Simulation summary

compound & space group & method & remark & formation enthalpy [eV/atom] \\
\hline
Ru$_{3}$NbTaTi & P4mm, tetragonal & OFR2 & doubtful: it includes the strain energy of another functional's geometry & -0.44 \\
LiAg & R-3m & r2SCAN+D3(BJ)-ATM+SOC & - & -0.12 \\
ZnCd$_{2}$Be$_{2}$Te$_{5}$ & R3m, rhombohedral & DFT (r2SCAN) & - & -0.45 \\
In$_{3}$Cr$_{2}$NbHf$_{6}$ & Cmmm, orthorhombic & MS0 & - & -0.13 \\